* hafnium titanium nitride Hf₅TiN₆ (space group P-3m1), (10-10) surface: the study of adsorption in HSE06+D4 (starting from r2SCAN's structures) adsorption energy of CO by HSE06+D4 -1.315 eV
* zirconium platinum carbide Zr₃PtC (space group Cmcm), (130) surface, slab: large: the study of adsorption in HSE06+D4 (starting from r2SCAN+rVV10's structures) adsorption energy of CO by HSE06+D4 -2.70 eV